crystal	symmetry	system	functional	result
PbFCl-type CaFCl	-	(100) biaxial strain, ε = +3.6%	revPBE	theoretical E_g (direct) 5.742 eV
MoVS4	P-6m2	+1% biaxial strain in the (0001) plane, other dimensions held	PBE+D3(BJ)	average nearest-neighbor distance ⟨d_NN⟩ 2.380 angstrom; minimum first-shell distance around Mo 2.404 angstrom; longest Mo–X distance (X = first-shell neighbor) 2.404 angstrom